Within r2SCAN+D4, a neutral B interstitial in Ba3N [P-31m] (24-atom cell) is found to have a near-Fermi-level density of states (DOS, window half-width ≈ 0.4 eV) of 0.825 states/eV per atom.

Within DFT-PBE, the (100) surface plane of TiWO₅ [Pmn2₁] (3.8 Å film) is found to have a conduction band minimum below the vacuum level of 4.25 eV.

PtSeS [P3m1] was studied in rev-vdW-DF2, where its near-Fermi-level density of states (DOS, window half-width ≈ 0.4 eV) equals 0.224 states/eV per atom.

Within DFT-r2SCAN, a sheet of ScGe2SbSe5 [P3m1] (1 layer) (remark: doubtful) is found to have an ionisation energy of 6.40 eV.